* reaction Ti(CH3)Cl3(g) → 1/4 TiC(s) + 3/4 TiCl4(g) + 3/4 CH4(g): RPBE//rev-vdW-DF2 (remark: this method missed its lab check, putting depositions too far uphill) electronic reaction energy -0.76 eV, reaction free energy with each gas at 1 bar (200 °C) -0.90 eV, reaction free energy with each gas at 1 bar (300 °C) -0.92 eV, reaction free energy with each gas at 1 bar (400 °C) -0.95 eV
* low-density amorphous InGaZnO4 (5.24 g/cm³), O atom (neighbours Ga at 1.89 Å (which has 4 O), In at 2.25 Å (5 O), In at 2.29 Å (5 O), In at 2.36 Å (5 O); 2.66 Å from the defect) at an O vacancy (charge +2; the missing O was bonded to 1 In, 1 Ga and 1 Zn; nearest metals In at 2.2 Å, Zn at 2.7 Å, Ga at 2.8 Å, Zn at 3.0 Å and Zn at 3.2 Å), 1 eV broadening, energy scale calibrated to ZnO's measured peak: r2SCAN with half a core hole (remark: not checked against measurements; a learned potential made the glass) peak cross-section of the O K-edge absorption (1st of 3 peaks) 1.01 Mb, peak cross-section of the O K-edge absorption (2nd of 3 peaks) 0.77 Mb, peak cross-section of the O K-edge absorption (3rd of 3 peaks) 0.89 Mb
* SiO2(101) surface (α-cristobalite) bearing 4.9 OH/nm² as single silanols, reaction O-VOCl2* + H → O-VOCl* + HCl (ligand's removal by a hydrogen atom; following O-H* + VOCl3 → O-VOCl2* + HCl; the grafted V is bonded to one O of the surface), 1.63 nm² cell: RPBE//r2SCAN+rVV10 (remark: not checked against measurements) activation barrier (from the adsorbed state) 0.06 eV, transition-state energy (relative to the separated reactants) 0.10 eV, reverse barrier (from the adsorbed products) 1.39 eV, overall barrier (largest rise from any state to a later one, desorption included) 0.10 eV
* Ti3AlC(001)/a-HfO2/Ti3AlC(001) MIM structure, La on Hf's site (2.7 Å into the amorphous HfO2 from the electrode's outer plane; nearest its centre are La at 0.0 Å, O at 2.3 Å and O at 2.3 Å) in a stack: PBEsol on r2SCAN geometries (remark: atoms' shifts narrowly missed their lab check; one small model of the interface; the stack's own moments are left out) initial-state O 1s binding-energy shift caused by the defect (one atom 3.4 Å from the defect's centre) -0.02 eV, initial-state Hf 4f binding-energy shift caused by the defect (one atom 3.4 Å from the defect's centre) -0.06 eV, initial-state Ti 2p binding-energy shift caused by the defect (one atom 3.5 Å from the defect's centre) -0.11 eV, initial-state Hf 4f binding-energy shift caused by the defect (one atom 3.5 Å from the defect's centre) -0.07 eV, initial-state Hf 4f binding-energy shift caused by the defect (one atom 3.6 Å from the defect's centre, the 3rd highest in value of 3 sorts there) -0.21 eV, initial-state Hf 4f binding-energy shift caused by the defect (one atom 3.6 Å from the defect's centre, the 2nd highest in value of 3 sorts there) -0.11 eV
* rearranged form of bare β-Si3N4(0001), one impact of a neutral 25 eV Ne atom, incident along the normal, on a line that passes 1.78 Å from N 0.8 Å below the top and 0.46 Å from Si 1.9 Å below the top, slab at 0 K, at the moment of the greatest force on the projectile: PBEsol on r2SCAN geometries (remark: not checked against measurements; one trajectory, not a mean) potential energy (relative to the slab at rest and the projectile far away) 15.00 eV
* RhCl(PF3)2* + Si* → Rh(PF3)2* + SiCl* over Rh(211) at an Si precoverage of 4.5 per nm², 1.78 nm² cell: rev-vdW-DF2 (remark: this method missed its lab check on clean surfaces' barriers; the clean surface was searched harder than the layer; the clean surface's cell may differ in width) energy of the transition state less that on the clean surface, both relative to the gas -0.05 eV
* C (Fd-3m), O–O defect pair (OC–OC), charge +1, Cs symmetry, atom: the defect's O with the shorter distance to its nearest C, with 2 C as neighbours: DFT-r2SCAN on-site force constant (stiffest axis, with all other atoms held) 42.2 eV/Å², on-site force constant (middle axis, with all other atoms held) 34.9 eV/Å², on-site force constant (softest axis, with all other atoms held) 16.7 eV/Å²
* rhombohedral AlLaO3, Re substituting for Al (ReAl): DFT-r2SCAN distance from the Re atom to its nearest neighbour, O (charge +4) 1.87 Å, displacement of the Re atom from the lattice site (charge +4) 0.00 Å, distance from the Re atom to its nearest neighbour, O (charge +3) 1.88 Å, displacement of the Re atom from the lattice site (charge +3) 0.00 Å, distance from the Re atom to its nearest neighbour, O (charge +2) 1.93 Å, displacement of the Re atom from the lattice site (charge +2) 0.00 Å
* Rh interstitial in a-Al3O3N, charge 0, mean over cells' lowest sites: DFT-r2SCAN (remark: not checked against measurements; a learned potential made the glass) solution energy (against bulk Rh) 3.02 eV, solution energy (against a free Rh atom) -2.39 eV
* a-GaZnO (Ga:Zn = 1:1), Ga atom (bonded to 4 O; 3.53 Å from the defect) (the higher in coupling of 2 such) at an O vacancy with one H 2.4 Å away (charge -1; as H on metal; the missing O was bonded to 1 Ga and 2 Zn; the metals nearest to the vacant site are Ga at 1.4 Å, Zn at 1.6 Å, Zn at 1.7 Å, Ga at 3.3 Å and Ga at 3.4 Å): HSE06 on r2SCAN geometries (remark: such values missed their lab check; a learned potential made the glass; metals trap two of the electrons) quadrupole coupling C_Q of ⁷¹Ga 16.5 MHz
* additional F atom in a-Ta36Si14N50, mean over cells: DFT-r2SCAN (remark: not checked against measurements; a cell of the glass isn't fully settled; a most stable site has a host atom moved to another place, and a lower one may have been missed; a learned potential made the glass) zero-point correction to the solution energy at the most stable site (from F2 gas) 0.03 eV
* shorted capacitor of wurtzite Al0.67Sc0.33N (0001) on Pt(111) and under W(110), 8 cation planes thick, ordered alloy with zigzag chains of the rarer cation, fcc Pt and bcc W strained to fit the film, abrupt single-domain model: RPBE on r2SCAN+rVV10 geometries (remark: not checked against measurements; an electrode reconstructed) difference between the polarities in the two interfaces' mean electron barrier (polarized up minus down) 0.00 eV, energy difference between the polarities (polarized up minus down) 1.86 J/m²
* ferroelectric orthorhombic HfO2, Sr–Sr defect pair (SrHf–SrHf), charge -1, spin 1/2, about C1 symmetry, nucleus: Hf with 7 O at 2.02 to 2.29 Å, 3.99 Å from the atom with the most spin: DFT-HSE06 (remark: the electron may be partly the host's own) net spin on the atom (in its Voronoi cell) 0.011 electrons, net s spin on the atom (in its PAW sphere) 0.001 electrons, net p spin on the atom (in its PAW sphere) 0.003 electrons, net d spin on the atom (in its PAW sphere) 0.007 electrons
* ScAl3 (Pm-3m), randomly placed Ta atoms on Sc sites, 12.0 per 100 lattice sites, or 48% of the Sc sites: r2SCAN on PBEsol geometries density of states at the Fermi level 0.41 states/(eV atom)
* a-GaZnO (Ga:Zn = 5:1), O atom (bonded to 2 Ga and 1 Zn at 1.82 to 2.03 Å), defect-free, quenched sample 8: LAK on r2SCAN geometries (remark: such values missed their lab check; a learned potential made the glass) quadrupole coupling C_Q of ¹⁷O 5.35 MHz
* amorphous In-Zn oxide (In:Zn = 1:3), Zn atom (bonded to 4 O; 2.49 Å from the defect) at two interstitial H from a split H2 (charge 0; as one H on metal and a hydroxyl; the metals nearest to either H are Zn at 1.6 Å, Zn at 1.7 Å, Zn at 2.5 Å, Zn at 2.5 Å and In at 2.7 Å): DFT-r2SCAN (remark: such values missed their lab check; a learned potential made the glass; includes a lasting rearrangement of the glass) quadrupole coupling C_Q of ⁶⁷Zn -14.9 MHz, field-gradient asymmetry η 0.54